First-principles data

Within DFT (r2SCAN), ScZrPd2Zn2 (space group P-3m1) is found to have an absorptive part of the interband relative permittivity at 3 eV of 10 and an absorptive part of the interband relative permittivity at 5 eV of 7.2.
tetragonal RuSi3Y (space group I4mm, no. 107) was studied in DFT (r2SCAN), where its absorptive part of the interband relative permittivity at 0.5 eV equals 18, its absorptive part of the interband relative permittivity at 0.75 eV equals 21, its absorptive part of the interband relative permittivity at 1 eV equals 43, its absorptive part of the interband relative permittivity at 1.25 eV equals 25, its absorptive part of the interband relative permittivity at 1.5 eV equals 31 and its absorptive part of the interband relative permittivity at 2 eV equals 24.
Within DFT (r2SCAN), orthorhombic Au5CaIn2 (space group Immm, no. 71) is found to have an absorptive part of the interband relative permittivity at 0.5 eV of 111, an absorptive part of the interband relative permittivity at 0.75 eV of 72, an absorptive part of the interband relative permittivity at 1 eV of 44, an absorptive part of the interband relative permittivity at 1.25 eV of 28, an absorptive part of the interband relative permittivity at 1.5 eV of 23 and an absorptive part of the interband relative permittivity at 2 eV of 14.
Within DFT (r2SCAN), Ca6Au5Ga (space group Immm) is found to have an absorptive part of the interband relative permittivity at 0.5 eV of 94, an absorptive part of the interband relative permittivity at 0.75 eV of 39, an absorptive part of the interband relative permittivity at 1 eV of 15, an absorptive part of the interband relative permittivity at 1.25 eV of 8.3, an absorptive part of the interband relative permittivity at 1.5 eV of 5.0 and an absorptive part of the interband relative permittivity at 2 eV of 3.0.